amorphous InZnO_x (In/Zn = 1/3), O atom (bonded to 1 In and 3 Zn at 1.89 to 2.15 Å), quenched structure 4, no defects by r²SCAN with semicore states (remark: such values missed their lab check; a learned potential made the glass) => electric quadrupole coupling constant C_Q of the O-17 nucleus -1.65 MHz
amorphous In-Ga-Zn oxide (In:Ga:Zn = 2:2:1), O atom (bonded to 1 In and 2 Ga; 2.77 Å from the defect) at interstitial H (charge -1; as H on metal; nearest metals In at 1.9 Å, In at 1.9 Å, Zn at 3.0 Å, Ga at 3.3 Å and In at 3.4 Å) by r2SCAN meta-GGA (remark: such values missed their lab check; a learned potential made the glass; usually not the lowest form at this charge) => electric quadrupole coupling constant C_Q of the O-17 nucleus 5.17 MHz, quadrupole asymmetry parameter η 0.32
a-InGaZnO (In:Ga:Zn = 4:2:3), O atom (bonded to 2 In and 2 Zn at 2.05 to 2.10 Å), quenched structure 3, no defects by HSE06 on r²SCAN geometries (remark: such values missed their lab check; a learned potential made the glass) => electric quadrupole coupling constant C_Q of the O-17 nucleus 3.06 MHz
a-InGaZnO (In:Ga:Zn = 1:3:6), O atom (bonded to 1 In, 2 Ga and 1 Zn at 1.84 to 2.37 Å), quenched structure 3, no defects by r²SCAN with semicore states (remark: such values missed their lab check; a learned potential made the glass) => electric quadrupole coupling constant C_Q of the O-17 nucleus 3.28 MHz
a-InGaZnO4 model prepared by cooling at 270 K/ps, O atom (bonded to 3 In; 3.78 Å from the defect) at an O vacancy (charge +2; the missing O was bonded to 2 In and 1 Ga; nearest metals In at 2.6 Å, In at 2.6 Å, Zn at 2.8 Å, In at 2.9 Å and Ga at 3.1 Å) by LAK on r²SCAN geometries (remark: such values missed their lab check; a learned potential made the glass) => electric quadrupole coupling constant C_Q of the O-17 nucleus 4.13 MHz
amorphous In-Ga-Zn oxide (In:Ga:Zn = 5:1:6), O atom (neighbours Zn at 1.94 Å (which has 3 O), In at 2.09 Å (6 O), In at 2.16 Å (6 O); 3.1 Å from the defect) at an O vacancy (charge 0; the missing O was bonded to 1 In, 1 Ga and 1 Zn; nearest metals Zn at 1.5 Å, Ga at 1.7 Å, In at 2.7 Å, Zn at 3.2 Å and Zn at 3.4 Å) by HSE06 on r²SCAN geometries (remark: such values missed their lab check; a learned potential made the glass; it may ionize in a larger cell) => electric quadrupole coupling constant C_Q of the O-17 nucleus 4.23 MHz, quadrupole asymmetry parameter η 0.44
amorphous Ga2O3, O atom (bonded to 3 Ga; 2.40 Å from the defect) at interstitial H (charge -1; as a hydroxyl; nearest metals Ga at 2.4 Å, Ga at 2.4 Å, Ga at 2.5 Å, Ga at 2.8 Å and Ga at 3.2 Å) by r2SCAN meta-GGA (remark: such values missed their lab check; a learned potential made the glass; metals trap two of the electrons, and in HSE06 such forms are almost never as stable as charge +1; includes a lasting rearrangement of the glass) => electric quadrupole coupling constant C_Q of the O-17 nucleus 4.87 MHz, quadrupole asymmetry parameter η 0.77
a-InGaZnO (In:Ga:Zn = 1:2:1), O atom (bonded to 3 Ga; 3.98 Å from the defect) at an O vacancy holding two H (charge +2; as one H on metal and a hydroxyl; the missing O was bonded to 1 Ga and 3 Zn; nearest metals Zn at 1.8 Å, Zn at 1.9 Å, Zn at 2.1 Å, Ga at 2.4 Å and In at 3.4 Å) by r2SCAN meta-GGA (remark: such values missed their lab check; a learned potential made the glass) => electric quadrupole coupling constant C_Q of the O-17 nucleus 5.74 MHz, quadrupole asymmetry parameter η 0.33
amorphous InGaO_x (In/Ga = 3/1), O atom (bonded to 3 In and 1 Ga; 2.64 Å from the defect) at an O vacancy (charge +2; the missing O was bonded to 1 In and 2 Ga; nearest metals Ga at 2.1 Å, In at 2.3 Å, Ga at 2.8 Å, In at 3.4 Å and Ga at 3.4 Å) by r2SCAN meta-GGA (remark: such values missed their lab check; a learned potential made the glass; includes a lasting rearrangement of the glass) => electric quadrupole coupling constant C_Q of the O-17 nucleus 2.85 MHz, quadrupole asymmetry parameter η 0.70
amorphous InZnO_x (In/Zn = 5/1), O atom (bonded to 3 In; 3.41 Å from the defect) at an O vacancy holding one H (charge +1; as H on metal; the missing O was bonded to 3 In; nearest metals In at 2.1 Å, In at 2.3 Å, In at 2.5 Å, In at 3.1 Å and In at 3.2 Å) by r2SCAN meta-GGA (remark: such values missed their lab check; a learned potential made the glass) => electric quadrupole coupling constant C_Q of the O-17 nucleus 3.57 MHz, quadrupole asymmetry parameter η 0.85
a-InGaZnO (In:Ga:Zn = 1:1:4), O atom (bonded to 1 Ga and 2 Zn; 3.94 Å from the defect) at interstitial H (charge +1; as a hydroxyl; nearest metals Zn at 2.3 Å, Ga at 2.4 Å, Ga at 2.7 Å, Zn at 2.8 Å and Zn at 3.2 Å) by r2SCAN meta-GGA (remark: such values missed their lab check; a learned potential made the glass; includes a lasting rearrangement of the glass) => electric quadrupole coupling constant C_Q of the O-17 nucleus 3.87 MHz, quadrupole asymmetry parameter η 0.15
amorphous Ga-Zn oxide (Ga:Zn = 5:1), O atom (bonded to 2 Ga at 1.77 to 1.78 Å), defect-free, quenched sample 1 by r2SCAN meta-GGA (remark: such values missed their lab check; a learned potential made the glass) => electric quadrupole coupling constant C_Q of the O-17 nucleus -4.88 MHz, quadrupole asymmetry parameter η 0.86
amorphous InGaO_x (In/Ga = 1/2), O atom (bonded to 1 In and 2 Ga; 3.88 Å from the defect) at an O vacancy (charge +2; the missing O was bonded to 2 In and 1 Ga; nearest metals Ga at 2.1 Å, In at 2.4 Å, In at 2.7 Å, Ga at 3.0 Å and Ga at 3.4 Å) by LAK on r²SCAN geometries (remark: such values missed their lab check; a learned potential made the glass) => electric quadrupole coupling constant C_Q of the O-17 nucleus -5.47 MHz
amorphous GaZnO_x (Ga/Zn = 1/2), O atom (bonded to 1 Ga and 3 Zn; 2.63 Å from the defect) at an O vacancy holding two H (charge +2; as one H on metal and a hydroxyl; the missing O was bonded to 1 Ga and 3 Zn; nearest metals Ga at 1.9 Å, Zn at 1.9 Å, Zn at 2.1 Å, Zn at 2.8 Å and Zn at 3.3 Å) by r2SCAN meta-GGA (remark: such values missed their lab check; a learned potential made the glass) => electric quadrupole coupling constant C_Q of the O-17 nucleus -2.22 MHz, quadrupole asymmetry parameter η 0.70
amorphous InZnO_x (In/Zn = 1/1), O atom (bonded to 1 In and 3 Zn; 2.56 Å from the defect) at interstitial H (charge +1; as a hydroxyl; nearest metals Zn at 2.4 Å, In at 2.5 Å, Zn at 2.6 Å, In at 2.7 Å and Zn at 2.7 Å) by r2SCAN meta-GGA (remark: such values missed their lab check; a learned potential made the glass; includes a lasting rearrangement of the glass) => electric quadrupole coupling constant C_Q of the O-17 nucleus -2.65 MHz, quadrupole asymmetry parameter η 0.30
a-InGaZnO (In:Ga:Zn = 3:1:2), O atom (bonded to 2 In and 1 Ga; 3.89 Å from the defect) at interstitial H (charge -1; as H on metal; nearest metals Zn at 1.8 Å, In at 1.9 Å, Zn at 2.5 Å, In at 2.7 Å and Ga at 3.3 Å) by r2SCAN meta-GGA (remark: such values missed their lab check; a learned potential made the glass; usually not the lowest form at this charge; includes a lasting rearrangement of the glass) => electric quadrupole coupling constant C_Q of the O-17 nucleus -4.78 MHz, quadrupole asymmetry parameter η 0.64
amorphous In-Ga-Zn oxide (In:Ga:Zn = 4:1:1), O atom (bonded to 2 In and 1 Ga; to 3 In and 1 Ga without the defect; 3.09 Å from the defect) at an O vacancy (charge +2; the missing O was bonded to 3 In and 1 Zn; nearest metals In at 2.4 Å, In at 2.6 Å, Zn at 2.6 Å, In at 2.7 Å and In at 3.3 Å) by HSE06 on r²SCAN geometries (remark: such values missed their lab check; a learned potential made the glass; the sign means little, as η is near 1) => electric quadrupole coupling constant C_Q of the O-17 nucleus -2.93 MHz
a-InGaZnO (In:Ga:Zn = 3:2:1), O atom (neighbours Ga at 1.82 Å (which has 4 O), Zn at 2.05 Å (4 O), Zn at 2.12 Å (5 O), In at 2.18 Å (5 O); 2.57 Å from the defect) at an O vacancy (charge 0; the missing O was bonded to 2 In and 1 Ga; nearest metals In at 1.7 Å, In at 1.8 Å, Ga at 2.4 Å, In at 3.0 Å and Ga at 3.4 Å) by HSE06 on r²SCAN geometries (remark: such values missed their lab check; a learned potential made the glass; the sign means little, as η is near 1) => electric quadrupole coupling constant C_Q of the O-17 nucleus 2.51 MHz, quadrupole asymmetry parameter η 0.95
amorphous InZnO_x (In/Zn = 2/1), O atom (bonded to 3 In and 1 Zn at 2.02 to 2.24 Å), quenched structure 1, no defects by HSE06 on r²SCAN geometries (remark: such values missed their lab check; a learned potential made the glass) => electric quadrupole coupling constant C_Q of the O-17 nucleus -2.26 MHz
amorphous InGaO_x (In/Ga = 1/1), O atom (bonded to 1 In and 2 Ga at 1.84 to 2.19 Å), quenched structure 3, no defects by r2SCAN meta-GGA (remark: such values missed their lab check; a learned potential made the glass) => electric quadrupole coupling constant C_Q of the O-17 nucleus 5.01 MHz, quadrupole asymmetry parameter η 0.31
a-InGaZnO (In:Ga:Zn = 2:1:1), O atom (bonded to 3 In and 1 Zn; 3.83 Å from the defect) at interstitial H (charge +1; as a hydroxyl; nearest metals Ga at 2.5 Å, Zn at 2.6 Å, In at 2.7 Å, Zn at 2.8 Å and In at 3.0 Å) by LAK on r²SCAN geometries (remark: such values missed their lab check; a learned potential made the glass; includes a lasting rearrangement of the glass; the sign means little, as η is near 1) => electric quadrupole coupling constant C_Q of the O-17 nucleus -1.65 MHz
a-InGaZnO (In:Ga:Zn = 5:1:3), O atom (bonded to 2 In and 2 Zn; 3.29 Å from the defect) at an O vacancy (charge +2; the missing O was bonded to 3 In and 1 Ga; nearest metals In at 2.3 Å, In at 2.3 Å, Ga at 2.5 Å, In at 2.6 Å and In at 3.4 Å) by HSE06 on r²SCAN geometries (remark: such values missed their lab check; a learned potential made the glass) => electric quadrupole coupling constant C_Q of the O-17 nucleus -3.23 MHz
amorphous In2O3, O atom (bonded to 4 In at 2.08 to 2.54 Å), quenched structure 3, no defects by r2SCAN meta-GGA (remark: such values missed their lab check; a learned potential made the glass) => electric quadrupole coupling constant C_Q of the O-17 nucleus 3.26 MHz, quadrupole asymmetry parameter η 0.27
a-InGaZnO (In:Ga:Zn = 10:1:1), O atom (bonded to 3 In at 2.10 to 2.11 Å), quenched structure 3, no defects by HSE06 on r²SCAN geometries (remark: such values missed their lab check; a learned potential made the glass) => electric quadrupole coupling constant C_Q of the O-17 nucleus -4.99 MHz